First-principles data

transition-state theory on optB88-vdW//r²SCAN+rVV10 run on bare W(110), reaction MoO2Cl2 → MoOCl2* + O* at a full inhibitor layer of butanethiol (bound by BuSH → C4H9S* + ½ H2; 6.1 per nm²), 1.48 nm² cell, gas at 10 Pa (remark: not checked against measurements; from a constrained structure, not a true saddle; the adsorbed precursor is ionized, so this holds only at about one per cell; the inhibitors move aside, over an unknown barrier; the top may be a constrained point on the way into the layer; with estimated vibrations) finished: log10 of the net rate per site in s⁻¹ at 250 °C, ignoring competing reactions = -22.2, log10 of the net rate per site in s⁻¹ at 400 °C, ignoring competing reactions = -17.3, log10 of the net rate per site in s⁻¹ at 550 °C, ignoring competing reactions = -14.2
rev-vdW-DF2//r²SCAN+rVV10 run on bare Ru(0001), reaction HfCp2Me2 → C12H15Hf* + H* (by C-H scission; HfCp2Me2 = bis(cyclopentadienyl)dimethylhafnium) at a full inhibitor layer of butanethiol (bound by BuSH → C4H9S* + ½ H2; 5.7 per nm²), less one molecule per cell,, 1.57 nm² cell (remark: not checked against measurements; the inhibitors move aside, over an unknown barrier) finished: ΔE_rxn (separated reactants → adsorbed products) = 0.77 eV
transition-state theory on ωB97M-V//r²SCAN+rVV10 run on amorphous Al2O3 with 7.2 OH per nm², carrying the product of O-H* + Ru(acac)2(CO)2 → O-Ru(acac)(CO)2* + Hacac, reaction Ru(acac)(CO)2* + H2 → RuH(CO)2* + Hacac, supercell area 2.22 nm², p_gas = 10 Pa (remark: not checked against measurements; one patch of a glass that a learned potential made; the slab has a lower form) finished: log10 of the net rate per site in s⁻¹ at 150 °C, ignoring competing reactions = -0.8, log10 of the net rate per site in s⁻¹ at 250 °C, ignoring competing reactions = -0.1, log10 of the net rate per site in s⁻¹ at 350 °C, ignoring competing reactions = 0.3, log10 of the net rate per site in s⁻¹ at 450 °C, ignoring competing reactions = 0.6
transition-state theory on rev-vdW-DF2//r²SCAN+rVV10 run on a-Si₃N₄ with 4.3 NH₂/nm² and 4.3 NH/nm², H2O adsorbed on a full inhibitor layer of octylphosphonic acid (bound by OctPO3H2 + NH2* → PC8H18O3* + NH3; 4.3 per nm²), supercell area 1.16 nm², p_gas = 10 Pa (remark: r2SCAN+rVV10 missed its lab check on layers' densities and losses; one patch of a glass that a learned potential made; the slab has a lower form) finished: base-10 logarithm of the equilibrium fractional coverage of the intact adsorbate at 250 °C, without reactions = -12.2
rev-vdW-DF2//r²SCAN+rVV10 run on clean TiN(100), Mo(CO)6 adsorbed on a full inhibitor layer of octylphosphonic acid (bound by OctPO3H2 → PC8H18O3* + ½ H2; 5.0 per nm²), less one molecule per cell,, supercell area of 1.78 nm² (remark: not checked against measurements) finished: adsorption energy for molecular (undissociated) adsorption, negative if favorable = -0.44 eV
r²SCAN+rVV10 run on a-HfO₂ (6.7 OH/nm²), reaction [C4H9S]* + HfCpCl3 → Cl* + [C4H9S]Hf(C5H5)Cl2 (HfCpCl3 = trichloro(cyclopentadienyl)hafnium) at a full inhibitor layer of butanethiol (bound by BuSH + OH* → C4H9S* + H2O; 3.3 per nm²), supercell area of 1.19 nm² (remark: not checked against measurements; in the adsorbed product the ligand only bridges to the surface; one patch of a glass that a learned potential made) finished: ΔE_rxn (separated reactants → adsorbed products) = -0.56 eV
transition-state theory on optB88-vdW//r²SCAN+rVV10 run on Si(100)-(2×1) surface with one NH₂ and one H per dimer and all NH₂ groups aligned on one side of the row, reaction Si-H* + Hf(MeCp)2Me(OMe) → Si-Hf(MeCp)2(OMe)* + CH4 (Hf(MeCp)2Me(OMe) = methoxo(methyl)bis(methylcyclopentadienyl)hafnium), supercell area 1.18 nm², p_gas = 10 Pa (remark: r2SCAN+rVV10 missed its lab check on sticking probabilities; crowded by its periodic images; with estimated vibrations) finished: log10 of the net rate per site in s⁻¹ at 150 °C, ignoring competing reactions = -11.1, log10 of the net rate per site in s⁻¹ at 250 °C, ignoring competing reactions = -9.8, log10 of the net rate per site in s⁻¹ at 350 °C, ignoring competing reactions = -8.9, log10 of the net rate per site in s⁻¹ at 450 °C, ignoring competing reactions = -8.2
transition-state theory on ωB97M-V//r²SCAN+rVV10 run on Si₀.₅Ge₀.₅(100)-(2×1) slab with one H adsorbed on each atom of the surface dimers, reaction PH2(tBu) → PH(tBu)* + H* (PH2(tBu) = (tert-butyl)phosphine), supercell area 1.22 nm², p_gas = 10 Pa (remark: r2SCAN+rVV10 missed its lab check on sticking probabilities; one random arrangement of the alloy) finished: Arrhenius activation energy referenced to the adsorbed state at 250 °C = 1.17 eV, log10[k(250 °C)/s⁻¹] for the adsorbed precursor state reacting = 0.8, log10 of the backward rate constant (s⁻¹) at 250 °C = 1.1, log10 of the site-normalised forward rate (s⁻¹) at 250 °C, reverse step neglected = -7.6
transition-state theory on optB88-vdW//r²SCAN+rVV10 run on α-cristobalite SiO2(101) with 4.9 OCH3 per nm², RuO4 adsorbed, 1.63 nm² cell (remark: not checked against measurements) finished: Arrhenius Ea for molecular desorption at 250 °C = 0.42 eV, log10 of the molecular desorption rate constant in s⁻¹ at 150 °C = 10.4, log10 of the molecular desorption rate constant in s⁻¹ at 250 °C = 11.4, log10 of the molecular desorption rate constant in s⁻¹ at 350 °C = 12.0, log10 of the molecular desorption rate constant in s⁻¹ at 450 °C = 12.5
transition-state theory on optB88-vdW//r²SCAN+rVV10 run on rutile SnO₂(110), hydroxylated (terminal OH: 4.7 nm⁻², bridging OH: 4.7 nm⁻²), reaction O-H* + HfCl4 → O-HfCl3* + HCl at a full inhibitor layer of (dimethylamino)trimethylsilane (bound by SiMe3(NMe2) + H* → SiC3H9* + C2H7N; 2.3 per nm²), supercell area 1.29 nm², p_gas = 10 Pa (remark: not checked against measurements; from a constrained structure, not a true saddle; sensitive to the slab's thickness; with estimated vibrations) finished: log10[k(250 °C)/s⁻¹] for the adsorbed precursor state reacting = -5.5
rev-vdW-DF2//r²SCAN+rVV10 run on bare Cu(111) slab, H2O adsorbed on a full inhibitor layer of diethyl sulfide (bound by Et2S → C4H9S* + ½ H2; 2.7 per nm²), supercell area of 1.48 nm² (remark: r2SCAN+rVV10 missed its lab check on layers' densities and losses) finished: adsorption energy for molecular (undissociated) adsorption, negative if favorable = -0.36 eV
transition-state theory on optB88-vdW//r²SCAN+rVV10 run on wurtzite-phase ZnO(0001) hydroxylated to a coverage of 5.6 bridge-bonded OH per nm², reaction Mo(CO)6 → MoC6O6* (in which the surface's O-H bond parts), supercell area 1.08 nm², p_gas = 10 Pa (remark: r2SCAN+rVV10 missed its lab check on sticking probabilities; the polar slab has an unscreened field; the product can fall back, so it assumes a further step that takes 1 s) finished: log10 of the net rate per site in s⁻¹ at 150 °C, ignoring competing reactions = -0.8, log10 of the net rate per site in s⁻¹ at 250 °C, ignoring competing reactions = -3.6, log10 of the net rate per site in s⁻¹ at 350 °C, ignoring competing reactions = -5.4, log10 of the net rate per site in s⁻¹ at 450 °C, ignoring competing reactions = -6.7
transition-state theory on rev-vdW-DF2//r²SCAN+rVV10 run on O-precovered Mo(110) (θ = 0.5 ML, threefold hollows, 2×1 structure), reaction Hf(NMe2)4 → C8H23HfN4* + H* (by C-H scission, on the surface's metal atoms; Hf(NMe2)4 = tetrakis(dimethylamido)hafnium) at a full inhibitor layer of aniline (bound by aniline → C6H6N* + ½ H2; 3.9 per nm²), supercell area 1.82 nm², p_gas = 10 Pa (remark: not checked against measurements; the inhibitors move aside, over an unknown barrier; with estimated vibrations) finished: Arrhenius activation energy referenced to the adsorbed state at 250 °C = 1.64 eV, log10[k(250 °C)/s⁻¹] for the adsorbed precursor state reacting = -8.0, log10 of the fraction of impinging molecules that react at 250 °C = -21.8
optB88-vdW//r²SCAN+rVV10 run on bare cubic TaN(100), distorted, reaction RuCpEt(CO)2 → C9H9O2Ru* + H* (by C-H scission, on the surface's metal atoms; RuCpEt(CO)2 = dicarbonyl(cyclopentadienyl)(ethyl)ruthenium), 1.54 nm² cell (remark: r2SCAN+rVV10 missed its lab check on barriers; a structure isn't fully relaxed; its electronic state is in doubt; the ideal slab's distortion is peculiar to this cell) finished: reaction barrier from the adsorbed state = 1.38 eV, ETS relative to the separated reactants = -1.28 eV
r²SCAN+rVV10 run on amorphous TiO2 with 4.1 OH per nm², carrying the product of O-H* + Mo(MeCp)(CO)2(NO) → O-Mo(CO)2(NO)* + MeCpH, H2 adsorbed, supercell area of 1.46 nm² (remark: one patch of a glass that a learned potential made) finished: change in the cell's dipole moment on adsorption (positive if its positive end points outward) = 0.04 e Å
transition-state theory on ωB97M-V//r²SCAN+rVV10 run on Ge(100)-(2×1), with one H on each dimer atom, reaction Ge-H* + HfCl4 → Ge-HfCl3* + HCl, 1.28 nm² cell, gas at 10 Pa (remark: r2SCAN+rVV10 missed its lab check on sticking probabilities; with estimated vibrations) finished: log10[k(250 °C)/s⁻¹] for the adsorbed precursor state reacting = -3.1